Crystal & Symmetry & Case & Method & Remark & Result \\
\hline
MgScHfFe(110) slab & #99 & 6.5 Å film & DFT-HSE06 & doubtful: it includes the strain energy of another functional's geometry & surface energy per unit area 1.53 J/m² \\
Mg$_3$RhPd$_2$Ga$_3$ & #189 & magnesium-site tin, 1 in 9 & TM & - & density of states N(E) averaged over approximately E$_F$ ± 0.4 eV 0.389 states/eV per atom \\
Pd$_5$CuGa$_6$ & #65 & - & DFT-PBEsol & - & average volume per atom 14.2 A^3/atom \\
PbCdSn$_2$Te$_4$ & #10 & lead-site antimony, 1 in 4 & DFT-HSE06 & doubtful: it includes the strain energy of another functional's geometry & substitutional energy 1.17 eV \\
MgZr$_3$ & #69 & - & DFT-r2SCAN & - & average volume per atom 22.5 A^3/atom \\
PtNiCu$_3$ & #5 & nickel-site palladium, 1 in 7 & DFT-HSE06 & doubtful: it includes the strain energy of another functional's geometry & substitutional energy -0.76 eV \\
V$_3$Cu$_2$(001) slab & #139 & 6.9 Å film & DFT-PBEsol & - & calculated band gap 0.00 eV \\
SrRuP$_2$O$_8$ & #12 & - & SCAN0 & - & calculated occupied-unoccupied gap 3.316 eV; largest atomic spin magnetic moment 1.609 μB \\
Ba$_4$Ti$_4$P$_7$N & #121 & - & MACE-MPA-0 (machine-learned potential) & - & bulk modulus B$_0$ 53 GPa \\
Sr$_2$MgRh$_4$As$_3$ & #21 & rhodium-site gold (site 2 of 3), 1 in 12 & DFT-r2SCAN & - & lattice parameter along the a axis 6.015 angstrom; lattice parameter b 5.973 angstrom; c 10.56 angstrom; mean distance between the dopant and its 4 nearest neighbours 2.659 angstrom; relative change in volume per atom 1.324 % \\
Sr2PbO4-type dicadmium stannate(110) slab & - & 9.7 Å film & HISS & - & ionization energy 6.28 eV \\
Pt$_4$Cu$_3$Al$_3$(11-20) slab & #156 & 6.2 Å film & DFT-PBEsol & - & vacuum work function 4.84 eV \\
SmH2 & Fm-3m & - & DFT-r2SCAN & - & magnetic moment 1.98 Bohr magnetons per atom \\
Ti3AuAl2 & Cmmm & (100) surface, 3.9 Å film & DFT-r2SCAN & - & nearest-neighbor distance averaged over all atoms 2.677 angstrom; extent of the slab's atomic coordinates along the surface normal 2.081 angstrom; minimum interatomic distance 2.623 angstrom \\
InAlS2 & Ima2 & Sn substituting for Al, 1 in 8 & DFT-PBEsol & - & substitutional energy 2.66 eV \\
Ca$_2$Mg$_3$Au$_2$Ga(010) slab & #8 & 4.4 Å film & DFT-r2SCAN & - & vacuum work function 3.14 eV \\
TaCoSi & #62 & neutral cobalt monovacancy, 24-atom cell, from the pure elements & DFT-PBEsol & - & ΔE$_f$ 2.47 eV \\
HfNb2Mo3N6 & P312 & Ta substituting for Nb (site 2 of 2), 1 in 6 & DFT-r2SCAN & - & density of states N(E) averaged over approximately E$_F$ ± 0.4 eV 0.364 states/eV per atom \\
HgGa$_2$Se$_2$Te$_2$ & #5 & neutral selenium monovacancy, 35-atom cell, from the pure elements & r2SCAN+SOC & doubtful: it includes the strain energy of another functional's geometry & ΔE$_f$ 2.35 eV \\
fcc cobalt metal & - & substitutional cadmium atom, 1 in 27 & DFT-r2SCAN & - & density of states N(E) averaged over approximately E$_F$ ± 0.4 eV 0.693 states/eV per atom; spin polarization near the Fermi level -65.54 %; total magnetization of the cell 47.91 μB; largest atomic spin magnetic moment 1.950 μB \\
Nb$_2$Ti$_3$C$_5$ & #12 & - & HISS & - & density of states N(E) averaged over approximately E$_F$ ± 0.2 eV 0.204 states/eV per atom \\
manganese aluminum (MnAl) & #123 & (101) face, 10.7 Å film & HISS & doubtful: it includes the strain energy of another functional's geometry & surface energy per unit area 1.14 J/m² \\
Y2V2O7 & Fd-3m & Ni substituting for V, 1 in 8 & DFT-PBEsol & - & density of states N(E) averaged over approximately E$_F$ ± 0.4 eV 0.386 states/eV per atom; spin polarization near the Fermi level 73.08 %; total magnetization of the cell 6.781 μB; largest atomic spin magnetic moment 1.107 μB \\
BaIr2Sn2 & - & (010) film, about 12 Å thick (on the ordered crystal's own axes), with Pb for the outermost Sn & DFT-HSE06 & - & vacuum work function 3.69 eV \\